DFT results

At the rev-vdW-DF2 level, the band of the Si-H stretch of SiH bonded to two Cl and Ge (one mode per cell) at the reacting site after the step SiH2Cl2(g) → SiHCl2* + H* (at the two atoms of one dimer (bare Ge and bare Ge)) on clean Si(001)-(2×1) surface (supercell cross-section 2.4 nm²) (remark: the product may have lower forms) shows a mean length of the stretching bonds of 1.495 Å.